Simulation summary

Calculations on Ag₂TeBr₄I₂ (#87) (using the K₂TeBr₄I₂ cell parameters) with r2SCAN-L yield a theoretical smallest direct gap of 1.879 eV. Calculations on YGaAl2N4 (Cm) (on the lattice of ScGaAl2N4) with vdW-DF-C09 yield a theoretical smallest direct gap of 3.078 eV.